Simulation summary

When V2Mo2C3 (space group C2/m) is calculated with r²SCAN, the magnetic moment per atom is 0.00 μB per atom.

When NbGa3B2 (space group P3m1) is calculated with r²SCAN, the magnetic moment per atom is 0.00 μB per atom.

When BiCuTiO4 (space group Pca2_1) is calculated with r²SCAN+rVV10, the magnetic moment per atom is 0.00 μB per atom.

We ran r²SCAN on ScW4B (space group Pmmn) (remark: the magnetic order is undecided) and found that its magnetic moment per atom is 0.08 μB per atom.

When SrCaHf2Ta4O12 (space group Pmm2) is calculated with r²SCANh, the magnetic moment per atom is 0.00 μB per atom.

When Na8ZnMn2O3F8 (space group P3m1) is calculated with HSE, the magnetic moment per atom is 0.00 μB per atom.

When BaTiAs2 (space group P4/nmm) is calculated with r²SCAN, the magnetic moment per atom is 0.00 μB per atom.

When LiCr4AlC2 (space group Pmma) is calculated with r²SCAN, the magnetic moment per atom is 0.00 μB per atom.